Formula & Case & Functional & Remark & Result \\
\hline
a-Al2O3 (7.2 OH/nm²) & tetrakis(dimethylamido)molybdenum adsorbed on a full inhibitor layer of (dimethylamino)trimethylsilane (bound by SiMe3(NMe2) + H* → SiC3H9* + C2H7N; 2.7 per nm²), less one molecule per cell,, 1.11 nm² surface unit cell, gas-phase pressure of 10 Pa & transition-state theory on HSE06-D3(BJ)//r2SCAN+rVV10 & not checked against measurements; one patch of a glass that a learned potential made; the slab has a lower form; with estimated vibrations & log10 of the equilibrium fractional coverage by the intact molecule at 250 °C, ignoring reactions -5.9 \\
TiN(111) covered by a complete O layer continuing the N sublattice, with H on one third of the O atoms & Mo(CO)6 adsorbed, 0.93 nm² surface unit cell, gas-phase pressure of 10 Pa & transition-state theory on optB88-vdW//r2SCAN+rVV10 & not checked against measurements & log10 of the equilibrium fractional coverage by the intact molecule at 250 °C, ignoring reactions -8.0 \\
pristine W(110) & tricarbonyl(cycloheptatriene)molybdenum adsorbed on a full inhibitor layer of (dimethylamino)trimethylsilane (bound by SiMe3(NMe2) → SiC5H14N* + ½ H2; 2.0 per nm²), 1.48 nm² surface unit cell, gas-phase pressure of 10 Pa & transition-state theory on rev-vdW-DF2//r2SCAN+rVV10 & not checked against measurements; with estimated vibrations & log10 of the equilibrium fractional coverage by the intact molecule at 250 °C, ignoring reactions -9.7 \\
amorphous SiO2 with 4.1 OH per nm² & Si2Cl6 adsorbed on a full inhibitor layer of (dimethylamino)trimethylsilane (bound by SiMe3(NMe2) + H* → SiC3H9* + C2H7N; 2.8 per nm²), 1.45 nm² cell, gas at 10 Pa & transition-state theory on ωB97M-V//r2SCAN+rVV10 & not checked against measurements; one patch of a glass that a learned potential made; the slab has a lower form; with estimated vibrations & log10 of the equilibrium fractional coverage by the intact molecule at 400 °C, ignoring reactions -9.4 \\
bare Si0.5Ge0.5(100), with buckled dimers (p(2×2)) & SiH2Cl2 adsorbed, 1.22 nm² cell, gas at 10 Pa & transition-state theory on optB88-vdW//r2SCAN+rVV10 & not checked against measurements; a lower, reacted state exists; one random arrangement of the alloy & log10 of the equilibrium fractional coverage by the intact molecule at 250 °C, ignoring reactions -7.4 \\
bare Ru(0001) & (1,3-cyclohexadiene)(p-cymene)ruthenium adsorbed on a full inhibitor layer of (dimethylamino)trimethylsilane (bound by SiMe3(NMe2) → SiC5H14N* + ½ H2; 1.9 per nm²), 1.57 nm² cell, gas at 10 Pa & transition-state theory on optB88-vdW//r2SCAN+rVV10 & not checked against measurements; with estimated vibrations & log10 of the equilibrium fractional coverage by the intact molecule at 250 °C, ignoring reactions -8.6 \\
amorphous Si3N4 with 4.3 NH2 and 4.3 NH per 100 Å² of surface & MoF6 adsorbed on a full inhibitor layer of acetic acid (bound by AcOH + NH2* → C2H3O2* + NH3; 4.3 per nm²), less one molecule per cell,, 1.16 nm² surface unit cell, gas-phase pressure of 10 Pa & transition-state theory on optB88-vdW//r2SCAN+rVV10 & not checked against measurements; one patch of a glass that a learned potential made; the slab has a lower form; with estimated vibrations & log10 of the equilibrium fractional coverage by the intact molecule at 400 °C, ignoring reactions -7.4 \\
pristine Cu(111) & tricarbonyl(2,3-dimethylbutadiene)ruthenium adsorbed on a full inhibitor layer of acetylacetone (enol) (bound by Hacac → C5H7O2* + ½ H2; 2.7 per nm²), 1.48 nm² surface unit cell, gas-phase pressure of 10 Pa & transition-state theory on optB88-vdW//r2SCAN+rVV10 & not checked against measurements; the inhibitors move aside, over an unknown barrier; with estimated vibrations & log10 of the equilibrium fractional coverage by the intact molecule at 250 °C, ignoring reactions -8.9 \\
fluorine-functionalized amorphous HfO2 at a coverage of 6.7 F/nm² & aniline adsorbed, 1.19 nm² surface unit cell, gas-phase pressure of 10 Pa & transition-state theory on optB88-vdW//r2SCAN+rVV10 & not checked against measurements; includes a rearrangement of the surface; one patch of a glass that a learned potential made; the slab has a lower form & log10 of the equilibrium fractional coverage by the intact molecule at 250 °C, ignoring reactions -0.3 \\
pristine Mo(110) & H2 adsorbed on a full inhibitor layer of 3-hexyne (bound by hexyne → C6H9* + ½ H2; 3.3 per nm²), 1.54 nm² surface unit cell, gas-phase pressure of 10 Pa & transition-state theory on r2SCAN+rVV10 & this method missed its lab check on layers' densities and losses; the reference surface relaxed to a lower form & log10 of the equilibrium fractional coverage by the intact molecule at 250 °C, ignoring reactions -8.8 \\
amorphous MoO3 with 4.1 × 10¹⁴ OH/cm² (model of Mo native oxide) & tetrakis(dimethylamido)hafnium adsorbed on a full inhibitor layer of aniline (bound by aniline + OH* → C6H6N* + H2O; 2.7 per nm²), 1.46 nm² surface unit cell, gas-phase pressure of 10 Pa & transition-state theory on HSE06-D3(BJ)//r2SCAN+rVV10 & not checked against measurements; one patch of a glass that a learned potential made; with estimated vibrations & log10 of the equilibrium fractional coverage by the intact molecule at 250 °C, ignoring reactions 0.0 \\
a-TiO2 (4.1 OH/nm²) & TiCl4 adsorbed on a full inhibitor layer of aniline (bound by aniline + OH* → C6H6N* + H2O; 2.7 per nm²), less one molecule per cell,, 1.46 nm² surface unit cell, gas-phase pressure of 10 Pa & transition-state theory on optB88-vdW//r2SCAN+rVV10 & not checked against measurements; one patch of a glass that a learned potential made; with estimated vibrations & log10 of the equilibrium fractional coverage by the intact molecule at 250 °C, ignoring reactions 0.0 \\